Computed values

| Compound | Method | Remark | Point-defect segregation energy from bulk MoSi2 (negative if exothermic) [eV] |
|---|---|---|---|
| diffusion of the pair of substitutional W and a vacancy on Si sites along the (112)[1-10] symmetric tilt grain boundary in C11b MoSi2 | r²SCAN | not checked against measurements; the defect's lowest form includes an antisite, and might come apart | -2.58 |